First-principles data

| crystal | symmetry | system | functional | remark | lowest Xe ion impact energy that can deliver the threshold recoil for any residual damage [eV] | minimum incident electron energy to transfer the threshold displacement energy (any surviving defect) [keV] |
|---|---|---|---|---|---|---|
| hexagonal gallium mononitride | #186 | knocked-on nitrogen atom, wurtzite (B4), 4-fold coordinated by Ga, 192-atom box at 0 K, initial momentum tilted about 3° from [10-10] and 59° from the bond vector toward a neighbor, with the Ga atom 3.7 Å ahead lying 0.5 Å off the recoil axis | r²SCAN molecular dynamics | not checked against measurements; from the kinematics of one head-on collision with a free atom | 56.5 | 113 |